First-principles data

[PBEsol] rhombohedral AlB3N4 in R3m: calculated direct gap E_g,dir = 3.791 eV
[r²SCAN+D4] rhombohedral RbCl (rubidium chloride) in R3m, Cs-for-Rb substitution (site 1 of 2), 1 in 14: ΔE_sub = 0.01 eV
[MACE-MPA-0 (machine-learned potential)] cubic FeCo7 in Fm-3m, Al-for-Fe substitution, 1 in 4: ΔE_sub = -0.84 eV
[LDA] tetragonal Hf2Si (dihafnium silicide) in I4/mcm, Pd-for-Si substitution, 1 in 8 (remark: doubtful: it includes the strain energy of another functional's geometry): ΔE_sub = 1.53 eV